MgPt2Al in I4/mmm was studied in vdW-DF3-opt1, where its average volume per atom equals 14.7 Å^3/atom.